Computed values

Crystal & Case & Theory & Remark & Result \\
\hline
reaction Mo(CH2CHCH2)Cp(CO)2* → Mo(CH2CHCH2)Cp(CO)* + CO* on Mo(110) precovered with 1.7 CH2CHCH2 per nm² & 1.75 nm² cell & optB88-vdW//rev-vdW-DF2 & the same calculation in rev-vdW-DF2 missed its lab check on clean surfaces' barriers & saddle-point energy with respect to the gaseous reactant -4.38 eV; change in transition-state energy from the clean surface, with both energies relative to the gas 0.13 eV \\
surface reaction H2O_ads → OH_ads + H_ads on Ru(10-15) with 13.3 × 10¹⁴ cm⁻² of preadsorbed O & 1.35 nm² cell & r2SCAN+rVV10//rev-vdW-DF2 & the same calculation in rev-vdW-DF2 missed its lab check on clean surfaces' barriers; the barrier may be too high, as the path starts above the reactants' lowest state; the layer rearranges into a higher form than its reference, and a lower one may exist; the search may have missed a lower arrangement of the layer & saddle-point energy with respect to the gaseous reactant 1.40 eV; change in transition-state energy from the clean surface, with both energies relative to the gas 1.86 eV \\
the reaction Hacac* → acac* + H* on Rh(111) & Hacac: acetylacetone (enol), acac: acetylacetonate & RPBE//rev-vdW-DF2 & - & saddle-point energy with respect to the gaseous reactant 1.17 eV \\